Relaxed structures from a DFT study of the etch step *GeCl2 + HCl(g) → *GeCl2-Cl + H (on 1 O) (HCl splitting its H-Cl bond; once the site has reacted with 2 HCl) on bare rutile GeO2(110)

They can include metastable forms, forms that only their symmetry keeps from distorting, and reference structures, such as a clean host or a free molecule. Many lattices were held, and may come from another functional. Learned potentials proposed many of the starting structures, and made any amorphous part.

A slab (3 Cl, 48 Ge, 3 H and 96 O atoms), relaxed in r2SCAN+rVV10 with the first 72 atoms held:
150
Lattice="10.6193 0 0 3.3333 10.0826 0 0 0 27.5" pbc="T T F"
O 6.47 0.84 6
O 8.8 2.52 6
O 11.12 4.2 6
O 2.83 5.88 6
O 5.15 7.56 6
O 7.48 9.24 6
Ge 5.31 0 7.07
Ge 7.63 1.68 7.07
Ge 9.96 3.36 7.07
Ge 12.28 5.04 7.07
Ge 3.99 6.72 7.07
Ge 6.32 8.4 7.07
O 8.78 0.1 7.16
O 4.16 1.58 7.16
O 11.1 1.78 7.16
O 6.49 3.26 7.16
O 2.81 3.46 7.16
O 8.81 4.94 7.16
O 5.13 5.14 7.16
O 11.14 6.62 7.16
O 7.46 6.82 7.16
O 2.85 8.31 7.16
O 9.79 8.5 7.16
O 5.17 9.99 7.16
Ge 0.001 0 7.46
Ge 2.32 1.68 7.46
Ge 4.65 3.36 7.46
Ge 6.97 5.04 7.46
Ge 9.3 6.72 7.46
Ge 11.63 8.4 7.46
O 6.47 0.84 8.44
O 8.8 2.52 8.44
O 11.12 4.2 8.44
O 2.83 5.88 8.44
O 5.15 7.56 8.44
O 7.48 9.24 8.44
O 0.001 0 9.26
O 2.32 1.68 9.26
O 4.65 3.36 9.26
O 6.97 5.04 9.26
O 9.3 6.72 9.26
O 11.62 8.4 9.26
Ge 6.47 0.84 10.28
Ge 8.8 2.52 10.28
Ge 11.12 4.2 10.28
Ge 2.83 5.88 10.28
Ge 5.15 7.56 10.28
Ge 7.48 9.24 10.28
O 8.35 0.69 10.39
O 4.59 0.99 10.39
O 10.67 2.37 10.39
O 6.92 2.67 10.39
O 2.38 4.05 10.39
O 9.24 4.35 10.39
O 4.7 5.73 10.39
O 11.57 6.03 10.39
O 7.03 7.41 10.39
O 3.28 7.71 10.39
O 9.35 9.09 10.39
O 5.6 9.39 10.39
Ge 1.16 0.84 10.51
Ge 3.49 2.52 10.51
Ge 5.81 4.2 10.51
Ge 8.14 5.88 10.51
Ge 10.46 7.56 10.51
Ge 12.79 9.24 10.51
O 0.001 0 11.68
O 2.32 1.68 11.68
O 4.65 3.36 11.68
O 6.97 5.04 11.68
O 9.3 6.72 11.68
O 11.62 8.4 11.68
O 8.813 2.528 12.213
O 5.157 7.551 12.245
O 7.484 9.239 12.247
O 6.499 0.848 12.253
O 11.096 4.17 12.298
O 2.809 5.864 12.257
Ge 5.324 0.013 13.396
Ge 7.686 1.718 13.438
Ge 3.979 6.709 13.401
Ge 6.316 8.402 13.412
O 4.209 1.536 13.519
O 6.509 3.228 13.531
Ge 9.924 3.316 13.54
Ge 12.249 5.011 13.455
O 11.17 6.572 13.53
O 2.893 8.245 13.539
O 9.75 8.549 13.532
O 5.213 9.919 13.543
O 8.757 0.115 13.555
Ge 2.334 1.674 13.632
O 11.091 1.795 13.58
Ge 4.652 3.36 13.646
O 2.779 3.503 13.568
O 8.831 4.913 13.567
Ge 6.972 5.028 13.61
O 5.096 5.193 13.551
Ge 9.304 6.721 13.598
O 7.418 6.871 13.56
Ge 11.629 8.391 13.613
Ge 3.335 10.076 13.641
O 6.455 0.85 14.659
O 8.77 2.479 14.673
O 2.838 5.888 14.678
O 5.148 7.562 14.668
O 7.481 9.252 14.672
O 11.093 4.216 14.751
O 2.415 1.649 15.476
O 4.693 3.353 15.516
O 6.95 5.041 15.504
O 9.321 6.76 15.466
O 11.635 8.351 15.467
O 3.372 10.032 15.54
H 8.721 1.427 16.095
Ge 6.474 0.795 16.43
Ge 2.829 5.87 16.47
Ge 5.149 7.589 16.453
Ge 7.461 9.274 16.465
O 8.32 0.678 16.642
Ge 11.102 4.103 16.613
Ge 8.144 5.943 16.624
O 2.397 4.113 16.74
O 11.631 5.997 16.743
O 6.997 7.474 16.726
Ge 12.764 9.2 16.74
O 4.65 0.929 16.788
Ge 1.199 0.99 16.776
O 10.714 2.394 16.764
O 4.713 5.813 16.803
O 3.321 7.669 16.797
O 9.321 9.11 16.772
O 5.62 9.348 16.81
O 6.84 2.545 16.871
Ge 3.526 2.556 16.902
Ge 5.815 4.194 16.857
Ge 10.508 7.526 16.879
O 9.315 4.441 16.993
H 7.484 2.563 17.628
O 7.14 5.049 17.943
O 9.234 6.714 17.944
O 11.639 8.444 17.926
O 10.618 0.007 17.969
O 2.399 1.651 17.951
O 4.653 3.443 17.989
H 10.155 0.631 18.555
Ge 8.942 4.7 18.86
Cl 11.145 4.402 19.243
Cl 8.419 2.592 19.392
Cl 8.368 5.692 20.663
